First-principles data

crystal  system  method  remark  Cu 2p3/2 binding energy shift relative to the substrate peak [eV]
bare Cu2O(111)  surface Cu atom (bonded to O, and to Cl of the adsorbate; 0.7 Å below the adsorbate-free surface's top heavy atom; Cu-O 1.85 Å, Cu-adsorbate Cl 2.10 Å) beside reacted Si(nPr)Cl3 (split into C3H7Cl2Si (on Cu and O) and Cl (on Cu)), coverage 0.81 per nm²  PBEsol ΔSCF on r2SCAN+rVV10 geometries  its lab check passed, but had no case like this; another termination may be more stable; the surface is metastable, as it has a lower form; includes a rearrangement of the slab; other products may be lower; less sure for a transition metal in a compound  0.30